DFT results

DFT (r2SCAN) predicts that Zn2SiO4 (Fd-3m) has a formation enthalpy of -2.16 eV per atom. Experimentally, Zn2SiO4 (R-3) has a formation enthalpy of -1644 kJ/mol. DFT (r2SCAN) gives BeSiB2N4 (Pc, #7) a formation enthalpy of -1.26 eV per atom. DFT (r2SCAN) predicts that Sr2Bi3RuO12 (C2/m) has a volume per atom of 15.5 Å^3/atom. the RPA on formation and cohesion (on r2SCAN's orbitals) predicts that WC-type TaN has a RPA energy of formation ΔEf of -1.26 eV per atom and a RPA atomization energy per atom of 7.68 eV per atom. Experiment gives TaN (hexagonal) a formation enthalpy of -251 kJ/mol (298 K). Experiment gives TaN (hexagonal, P-62m) a cohesive energy of 7.8 eV per atom (atomization enthalpy at 298 K, thermochemical cycle). r2SCAN+U predicts that Fe32O35 (P1) has a net magnetization of 0.00 Bohr magnetons per atom. r2SCAN+rVV10 gives LuMgTiH7 (P-3, #147) a volumetric mass density of 5.12 g/cm3, an energy relative to competing phases of 80 meV per atom, an E_coh of 3.23 eV per atom and an electronic DOS g(EF) of 0.07 per eV per atom. DFT (r2SCAN) predicts that perovskite YScO3 has a bulk modulus B of 178 GPa. DFT (PBEsol) predicts that the Nb10V14GaSn7H2 (201) surface (Cmmm, #65) has a surface energy σ of 2.02 J m⁻². DFT (r2SCAN) predicts that NaTiSe2 (R-3m, #166) has a formation enthalpy of -1.40 eV per atom. DFT (r2SCAN) gives BaSnF6 (F-43m, #216) a calculated band gap of 6.66 eV. DFT (r2SCAN) predicts that Pt2Au2ZrO5 (Pmn21) has a volume per atom of 13.4 Å^3/atom. DFT (r2SCAN) predicts that LaMoGa (Cmcm, #63) (remark: the magnetic order is undecided) has a net magnetization of 0.05 Bohr magnetons per atom. r2SCAN+rVV10 gives Cu5SeS4 (P-3m1, #164) a volumetric mass density of 5.09 g/cm3, an energy relative to competing phases of 12 meV per atom, an E_coh of 3.83 eV per atom and an electronic DOS g(EF) of 0.42 per eV per atom. DFT (r2SCAN) gives LiBe4In4Al5Si6N20 (Pc, #7) a formation enthalpy of -1.14 eV per atom. r2SCAN+rVV10 gives RuTeS (Pca21) a net magnetization of 0.00 Bohr magnetons per atom. r2SCAN+rVV10 gives CoTi2Te5 (P21/m, #11) a volume per atom of 26.3 Å^3/atom.